Computed values

Calculations on monoclinic Br6K2LiV in C2/m with r2SCAN+rVV10 yield a formation energy of -1.61 eV/atom.